We ran RPBE on AsCoZr (P4̄2m, #111) and found that its density of electronic states g(E) within roughly 0.4 eV on either side of the Fermi level is 0.548 states/eV per atom and its energy per atom referenced to the F4̄3m atomic arrangement is 397.5 meV per atom.

We ran DFT-LDA on Ge₁₃Sn (Cm, #8) (-1% equibiaxial strain in (010)) (remark: doubtful: the gap is so narrow that the bands may be crossed or inverted) and found that its computed smallest direct gap is 0.211 eV.

When hafnium silicate (Fmmm, #69) is calculated with DFT-LDA (remark: doubtful), the directional harmonic mean hole mass ⟨1/mh*⟩⁻¹ is 1.721 m0.

When CdHgSe₂ (P4/mmm, #123) (input structure: Amm2 (No. 38)) is calculated with GGA-PBEsol, the cell volume per atom is 22.6 Å^3/atom.